DFT results

According to r²SCAN+SOC, a (101)-oriented surface of tetragonal Sc6C2Bi3 [I4/mmm] (13.0 Å film) has an average DOS within approximately ±0.2 eV of the Fermi level of 0.470 states/eV per atom.
According to r²SCAN+SOC, a (100)-oriented surface of orthorhombic CaPdBi [Pnma] (11.1 Å film) (remark: doubtful: the cells may differ in a second way, such as a distortion that only some of them made, so their differences needn't come from the stated change) has an average DOS within approximately ±0.2 eV of the Fermi level of 0.457 states/eV per atom.
At the LDA level, a (001)-oriented surface of tetragonal dizirconium silicide [I4/mmm] (7.6 Å film) shows an average DOS within approximately ±0.2 eV of the Fermi level of 1.176 states/eV per atom.
At the r²SCAN level, a (001) surface slab of AuIn (about 13 Å thick, with Pd for the outermost In) (remark: doubtful) shows an average DOS within approximately ±0.2 eV of the Fermi level of 0.310 states/eV per atom.
At the LDA level, a (010)-oriented surface of monoclinic barium silicide [C2/m] (10.4 Å film) shows an average DOS within approximately ±0.2 eV of the Fermi level of 0.360 states/eV per atom.
According to PBEsol, a (110)-oriented surface of monoclinic Fe4ZnGa [C2/m] (3.5 Å film) has an average DOS within approximately ±0.2 eV of the Fermi level of 1.060 states/eV per atom and a DOS spin polarization near E_F of -54.13 %.
According to PBEsol, a (001) film of CaMgS2 (about 8 Å thick (on the ordered crystal's own axes), with Cu for the outermost Mg) has an average DOS within approximately ±0.2 eV of the Fermi level of 0.539 states/eV per atom.
According to PBEsol, a (101) surface slab of MgSc4Ag (about 13 Å thick, with Y for the outermost Sc) has an average DOS within approximately ±0.2 eV of the Fermi level of 1.633 states/eV per atom.
At the SOGGA level, a (10-10)-oriented surface of rhombohedral Mo3Co3Al2 [R32] (8.0 Å film) shows an average DOS within approximately ±0.2 eV of the Fermi level of 1.100 states/eV per atom.
According to HISS, a (100)-oriented surface of monoclinic La3Ni7Cu2 [C2/m] (8.2 Å film) has an average DOS within approximately ±0.2 eV of the Fermi level of 0.417 states/eV per atom.
According to HSE06, a (110)-oriented surface of cubic BaSrIn [F-43m] (5.8 Å film) has an average DOS within approximately ±0.2 eV of the Fermi level of 1.390 states/eV per atom.
At the WC level, the (100) surface of CaFe2SiP [I4mm] (3.9 Å film) shows an average DOS within approximately ±0.2 eV of the Fermi level of 1.051 states/eV per atom, a DOS spin polarization near E_F of -30.69 % and a maximum spin magnetic moment on a single atom of 1.798 Bohr magnetons.